Within r2SCAN+SOC, hexagonal CaPt₂In(101̄0) surface (P6₃/mmc, #194) (11.8 Å film) is found to have a near-Fermi-level density of states (DOS, window half-width ≈ 0.2 eV) of 0.399 states/eV per atom.
Within rSCAN, hexagonal W₄MoC₅ (P6̄m2, #187) is found to have a near-Fermi-level density of states (DOS, window half-width ≈ 0.4 eV) of 0.163 states/eV per atom.
tetragonal VWCr₂ (P4/mmm, #123) was studied in HSEsol, where its near-Fermi-level density of states (DOS, window half-width ≈ 0.4 eV) equals 0.492 states/eV per atom.
Within DFT-HSE06, tetragonal Fe₄Co₃(100) surface (I4/mmm, #139) (5.6 Å film) is found to have a theoretical bandgap of 0.00 eV.
Within DFT-HSE06, C replacing N (CN) (next to 2 Ge) in monoclinic Y₂ZnGeN₄ (Pm, #6) (1 in 16) is found to have a theoretical max. energy gap near EF of 1.871 eV, a theoretical electronic gap between occupied and empty levels of 1.871 eV, a net spin magnetic moment per cell of 1 μ_B and a largest local spin magnetic moment μ_spin of 0.372 μ_B.
Pd substituting for Au (10-fold site) in Au2CuSn (R3m) (1 in 16) was studied in PET-MAD-S 1.6 (machine-learned potential), where its energy of substitution equals -0.49 eV.
Within DFT-r2SCAN, a neutral N-site vacancy (VN) (site 1 of 6) in trigonal Zr₂TiNb₃N₆ (P3m1, #156) (48-atom cell, from the pure elements) is found to have a defect formation energy of 3.34 eV.
Within optPBE-vdW, orthorhombic Y₃Pd₃Zn₂Cd (Amm2, #38) (remark: doubtful: it includes the strain energy of another functional's geometry) is found to have a ΔH_mix relative to YPdZn (P6̄2m) and YPdCd (P6̄2m) of 1.411 meV/atom.
tetragonal In₂SbTe(110) surface (P4/mmm, #123) (12.2 Å film) was studied in MS-B86bl, where its work function equals 4.29 eV.
Neutral H in an interstitial position (Hᵢ) in rhombohedral GaGeSb (R3̄m, #166) (24-atom cell) was studied in DFT-r2SCAN, where its near-Fermi-level density of states (DOS, window half-width ≈ 0.4 eV) equals 0.169 states/eV per atom.
Within DFT-HSE06, vanadium replacing Nb in hexagonal NbAu₂ (P6/mmm, #191) (1 in 9) is found to have a near-Fermi-level density of states (DOS, window half-width ≈ 0.4 eV) of 0.309 states/eV per atom, a spin polarization P close to the Fermi level of 11.51 % and a largest local spin magnetic moment μ_spin of 2.572 μ_B.
The (100) surface of NbPt2 (Immm) (7.0 Å film) was studied in HSE03+SOC (remark: doubtful: it includes the strain energy of another functional's geometry), where its surface energy γ equals 2.46 J/m².
A neutral C-site vacancy (VC) (site 2 of 3) in rhombohedral Zr₄NbC₅ (R3̄m, #166) (30-atom cell) was studied in SG4, where its near-Fermi-level density of states (DOS, window half-width ≈ 0.4 eV) equals 0.255 states/eV per atom.
A (101̄1)-oriented film of CoNi₂Al₂ (about 9 Å thick (on the ordered crystal's own axes), with In for the outermost Al) was studied in HSE12s (remark: doubtful), where its spin polarization P close to the Fermi level equals 4.13 % and its largest local spin magnetic moment μ_spin equals 1.849 μ_B.
A neutral Ti-site vacancy (VTi) in tetragonal MgZr₃Ti₂ (P4/mmm, #123) (24-atom cell) was studied in DFT-HSE06, where its near-Fermi-level density of states (DOS, window half-width ≈ 0.4 eV) equals 0.724 states/eV per atom.
Neutral Te on the Se site (TeSe) (site 2 of 3) in monoclinic In₂Ga₂Se₃Te (Cm, #8) (48-atom cell) was studied in r2SCAN+D3(BJ), where its mean radial displacement of the defect's first coordination shell (positive outward) equals 0.077 Å and its maximum atomic displacement in the host lattice equals 0.084 Å.
Ge replacing Mg (Ge_{Mg}) in orthorhombic MgVO₃ (Cmcm, #63) (1 in 8) was studied in PBE0-1/3, where its theoretical max. energy gap near EF equals 4.743 eV, its theoretical electronic gap between occupied and empty levels equals 4.743 eV, its net spin magnetic moment per cell equals 8 μ_B and its largest local spin magnetic moment μ_spin equals 0.820 μ_B.
Zn replacing Au (ZnAu) (12-fold site) in hexagonal Au₇Cu₂ (P6̄2m, #189) (1 in 21) was studied in DFT-PBEsol (remark: doubtful), where its near-Fermi-level density of states (DOS, window half-width ≈ 0.4 eV) equals 0.307 states/eV per atom.
orthorhombic Bi₂SeO₆(110) surface (Ccce, #68) (5.3 Å film) was studied in DFT (LDA), where its EA equals 3.73 eV.
Within LAK, monoclinic VSn₂PtS₇Te (Cm, #8) is found to have a near-Fermi-level density of states (DOS, window half-width ≈ 0.4 eV) of 0.332 states/eV per atom, a spin polarization P close to the Fermi level of 40.47 % and a largest local spin magnetic moment μ_spin of 1.672 μ_B.
The (110) surface of Ga3PAs2 (C2221) (10.6 Å film) was studied in WC, where its valence band maximum below the vacuum level equals 4.91 eV.
Within DFT-HSE06, the (100) surface of TiTa8 (I4/mmm) (14.7 Å film) is found to have a theoretical bandgap of 0.00 eV.
Within DFT-r2SCAN, Pd replacing Si (PdSi) in beta-molybdenum disilicide (P6₂22, #180) (1 in 18) is found to have an energy of substitution of 1.00 eV.
orthorhombic BaRu₂O₆(100) surface (Pbam, #55) (9.0 Å film) was studied in DFT-r2SCAN, where its average nearest-neighbor distance ⟨dNN⟩ equals 1.965 Å, its geometric slab thickness excluding atomic radii equals 8.062 Å and its min. internuclear distance equals 1.812 Å.
trigonal HfSnS₃Se (P3m1, #156) was studied in HISS, where its theoretical max. energy gap near EF equals 1.542 eV and its theoretical electronic gap between occupied and empty levels equals 1.542 eV.
Pt replacing Ni (PtNi) (next to 10 Cu and 2 Ni) in monoclinic Ni₅Cu₇ (C2/m, #12) (1 in 15) was studied in DFT-r2SCAN (remark: doubtful: two programs disagree under PBEsol), where its net spin magnetic moment per cell equals 5.16 μ_B.
tetragonal Na₂AgAsS₄(100) surface (I4̄, #82) (7.0 Å film) was studied in DFT-r2SCAN, where its EA equals 3.92 eV.
Within DFT-PBEsol, orthorhombic SrLaAu₃(001) surface (Cmcm, #63) (9.1 Å film) is found to have a near-Fermi-level density of states (DOS, window half-width ≈ 0.2 eV) of 0.678 states/eV per atom.
Within DFT-PBEsol, monoclinic Mn₃FeSn₂F₁₂ (C2, #5) is found to have a mean atomic volume of 14.7 A^3/atom.
Within DFT-PBEsol, Ag replacing Zn (AgZn) (site 7 of 7) in monoclinic HgZn₇S₇Te (Pm, #6) (1 in 14) is found to have an energy of substitution of 1.43 eV.
Within DFT-r2SCAN, Sn substituting for Nb in Zr2Ti2NbN5 (R-3m) (1 in 4) is found to have a lattice parameter a of 3.150 Å, a c of 38.11 Å, a ⟨dNN⟩ (dopant site, 6-fold coordination) of 2.177 Å and an atomic volume change ΔΩ/Ω0 of 1.207 %.
Within r2SCAN+D3(BJ), hexagonal Au₂CuSn₃(112̄0) surface (P6₃22, #182) (3.7 Å film) is found to have a near-Fermi-level density of states (DOS, window half-width ≈ 0.2 eV) of 0.398 states/eV per atom.